- low-cristobalite SiO2(101) (single-silanol coverage: 4.9 nm⁻²), band of the Si-O stretch of O bonded to Hf and Si (mixed with the Hf-O stretch of O bonded to Hf and Si; one mode per cell) at the reacting site after the step O-H* + HfCp(NMe2)3 → O-Hf(C5H5)(NMe2)2* + HNMe2, computational cell 1.6 nm² in area: GGA-PBEsol (remark: the product may have lower forms) mean length of the stretching bonds 1.612 Å